Nb₂Cr₃Fe intermetallic (space group R-3m, no. 166), Mo_Nb, 1 in 8 by vdW-DF-cx => D(E) averaged from about 0.4 eV below to about 0.4 eV above EF 1.282 states/eV per atom, spin polarization around the Fermi energy 5.19 %, total spin moment per cell 8.036 Bohr magnetons, highest spin moment of any atom 1.314 Bohr magnetons
In₃GaTe₃Se (space group Cm, no. 8), I_Te (site 2 of 2), 16.7% I by DFT-r2SCAN => lattice constant a 7.000 Å, cell length b 12.27 Å, lattice constant c 6.968 Å, average of the 2 shortest interatomic distances from the doping site 3.168 Å, ΔV_atom/V_atom 2.185 %
Zn₃S₂Se (space group Cmc2₁, no. 36), (1 1 0) surface plane, 7.6 Å film by vdW-DF2 => electron affinity χ 4.1 eV
MnFe₅Al₆ intermetallic (space group Cmmm, no. 65) by DFT-PBEsol => lowest zone-centre optic mode frequency (negative when imaginary) 63.52 cm^-1
In₄GaAs₃Sb₂ (space group Cm, no. 8), neutral v_Sb (next to 1 Ga and 3 In), 30-atom cell, from the pure elements by DFT-r2SCAN => E_form 2.0 eV
Pd₂SnTe₃Se₃ (space group Cm, no. 8), neutral v_Se (next to 2 Pd and 1 Sn), 27-atom cell, from the pure elements by SOGGA (remark: doubtful: it includes the strain energy of another functional's geometry) => E_form 1.3 eV
SrCa5SeTe5 (space group Cm) by DFT-PBEsol => atomic volume 31 Å³ per atom
Zr2Ta2MoC5 (space group Imm2), (010) surface, 4.5 Å film by HISS (remark: doubtful) => workfunction 3.0 eV
BaYMnS4 (space group P21/m), neutral Y-on-Mn antisite, 28-atom cell by DFT-HSE06 => D(E) averaged from about 0.4 eV below to about 0.4 eV above EF 0.023 states/eV per atom, spin polarization around the Fermi energy 94.46 %, total spin moment per cell 12 Bohr magnetons, highest spin moment of any atom 3.780 Bohr magnetons
CaCu₂Al intermetallic (space group P6₃/mmc, no. 194) by DFT-PBEsol => D(E) averaged from about 0.2 eV below to about 0.2 eV above EF 0.444 states/eV per atom
In₃GaAs₃Sb (space group P1, no. 1), Al_Ga, 1 in 4 by DFT-r2SCAN => calculated ε(lowest unoccupied) − ε(highest occupied) 0.000 eV
CaLa₂YIn₈ intermetallic (space group R3m, no. 160) by DFT-r2SCAN => D(E) averaged from about 0.4 eV below to about 0.4 eV above EF 0.550 states/eV per atom, E_mix (ref. CaY₃In₈ and CaLa₃In₈, both R3m) 8.385 meV/atom